Simulation summary

r2SCAN gives a single O atom inserted into amorphous Cu50Zr50 (zero-point energy omitted, average of the model structures) (remark: not checked against measurements; a site's energy may be too low, if the glass itself settled; a most stable site has a host atom moved to another place, and a lower one may have been missed; for H in metallic glasses such barriers are mostly above the measured ones; a learned potential made the glass) a diffusion energy barrier of 1.88 eV.
PBEsol on rescaled r2SCAN geometries predicts that a single Cl atom inserted into amorphous Ta50C25N25 (zero-point energy omitted, average of the model structures) (remark: not checked against measurements; a site's energy may be too low, if the glass itself settled; a most stable site has a host atom moved to another place, and a lower one may have been missed; the glass itself settled at a site, which makes this unsure; for H in metallic glasses such barriers are mostly above the measured ones; a learned potential made the glass) has a diffusion energy barrier of 4.48 eV.
RPBE on rescaled r2SCAN geometries predicts that a single Cl atom inserted into amorphous Ta75Si25 (in one cell, at the highest saddle of the easiest endless path, with nearby atoms Ta 2.31, Si 2.52, Ta 2.54, Ta 2.68, Ta 2.71 Å away, without zero-point energy) (remark: not checked against measurements; a most stable site has a host atom moved to another place, and a lower one may have been missed; for H in metallic glasses such barriers are mostly above the measured ones; a learned potential made the glass) has a diffusion energy barrier of 2.05 eV.